Simulation summary

compound  space group  case  theory  result  experimental value
V5F12  P2  transition: Curie  r²SCAN+U fit to orders  magnon bandwidth from energy mapping 120 meV  -
NaVF3  R-3c  -  r²SCAN+U+rVV10 fit to orders  magnon bandwidth from energy mapping 6 meV; Weiss constant from a fit to ordered spin states -34 K; magnon velocity vm by energy-mapping analysis 2.2 km/s  NaVF3 (distorted perovskite, Pnma): Curie-Weiss temperature = -59 K (magnetic susceptibility)
cubic strontium manganese trioxide  -  -  r²SCAN+U+rVV10 fit to orders  magnon bandwidth from energy mapping 43 meV; Weiss constant from a fit to ordered spin states -369 K; magnon velocity vm by energy-mapping analysis 13.9 km/s  -
Rb2CrBr4  Cmce  -  r²SCAN+rVV10 fit to orders  magnon bandwidth from energy mapping 161 meV; Weiss constant from a fit to ordered spin states 624 K  Rb2CrBr4 (phase not stated): Curie-Weiss temperature = -82 K
ZnNiO2  P4/mmm  -  r²SCAN+U+rVV10 fit to orders  magnon bandwidth from energy mapping 117 meV; Weiss constant from a fit to ordered spin states -464 K; magnon velocity vm by energy-mapping analysis 41.8 km/s  -
vanadium(IV) oxide(M)  -  -  r²SCAN+U fit to orders  magnon bandwidth from energy mapping 106 meV; Weiss constant from a fit to ordered spin states 109 K; spin-wave stiffness D from energy mapping 102 meV Å²  Curie-Weiss temperature = -720 K
AgNiF3  R-3c  -  r²SCAN+U fit to orders  magnon bandwidth from energy mapping 51 meV; Weiss constant from a fit to ordered spin states -208 K; magnon velocity vm by energy-mapping analysis 17.8 km/s; molecular-field Néel point (fit to ordered spin states) 199 K  -
La2NiCrO6  P2_1/c  -  r²SCAN+U fit to orders  magnon bandwidth from energy mapping 68 meV; Weiss constant from a fit to ordered spin states 120 K; spin-wave stiffness D from energy mapping 54 meV Å²  -
NiCoF6  R-3  -  r²SCAN+U fit to orders  magnon bandwidth from energy mapping 86 meV  -
perovskite neodymium manganite  -  -  r²SCAN+U fit to orders  magnon bandwidth from energy mapping 72 meV; Weiss constant from a fit to ordered spin states 265 K; spin-wave stiffness D from energy mapping 63 meV Å²  Curie-Weiss temperature = 45 K (Curie-Weiss fit 300-750 K)
TlFeF3  Cmmm  -  r²SCAN+U fit to orders  magnon bandwidth from energy mapping 17 meV; Weiss constant from a fit to ordered spin states -142 K; magnon velocity vm by energy-mapping analysis 6.2 km/s; molecular-field Néel point (fit to ordered spin states) 129 K  -
CrCl2F  Immm  -  r²SCAN+U fit to orders  magnon bandwidth from energy mapping 23 meV; Weiss constant from a fit to ordered spin states -59 K; magnon velocity vm by energy-mapping analysis 8.1 km/s; molecular-field Néel point (fit to ordered spin states) 102 K  -
V2F5  C2/c  -  r²SCAN+U fit to orders  magnon bandwidth from energy mapping 46 meV; Weiss constant from a fit to ordered spin states 104 K; spin-wave stiffness D from energy mapping 26 meV Å²  V2F5 (phase not stated): Curie-Weiss temperature = -78 K (magnetic susceptibility)
Cs2MnV2O6Br2  Cmm2  -  r²SCAN+U fit to orders  magnon bandwidth from energy mapping 8 meV; Weiss constant from a fit to ordered spin states -85 K; magnon velocity vm by energy-mapping analysis 5.4 km/s; molecular-field Néel point (fit to ordered spin states) 81 K  -
V3O5F  Pm  -  r²SCAN+U+rVV10 fit to orders  magnon bandwidth from energy mapping 220 meV; Weiss constant from a fit to ordered spin states 202 K; spin-wave stiffness D from energy mapping 160 meV Å²  -
beta-nickelous oxalate  -  -  r²SCAN+U fit to orders  magnon bandwidth from energy mapping 18 meV; Weiss constant from a fit to ordered spin states -67 K; magnon velocity vm by energy-mapping analysis 10.5 km/s; molecular-field Néel point (fit to ordered spin states) 69 K  -